Computed values

fluorinated beta-Ga2O3(010), 11.6 F/nm², ligand transfer F* + TiCl4 → Cl* + TiFCl3, which hands Cl to a top Ga atom (originally bonded to 3 F and 2 O; already with 2 Cl in place of as many F), 1.37 nm² surface cell by r²SCAN+rVV10 (remark: not checked against measurements; the ligand ends on another atom; the surface is metastable, as it has a lower form) → overall reaction energy, separated reactants to separated products -0.54 eV